When a neutral zirconium-on-antimony antisite defect (Zr_Sb) (4-fold site) in tetragonal Pt4Sb4Zr3 [I-42m] (supercell of 33 atoms) is calculated with DFT-r2SCAN, the average outward breathing displacement of the defect's nearest neighbours is -0.094 Å and the largest displacement of a host atom is 0.173 Å.